Simulation summary

- paraelectric barium aluminate, H$_{O}$ center (5-fold site), 1 in 24: vdW-DF2 (remark: doubtful: it includes the strain energy of another functional's geometry) substitution energy E$_{sub}$ 6.84 eV
- YSc$_4$ (I4/m): DFT (PBEsol) formation energy per atom 0.06 eV atom⁻¹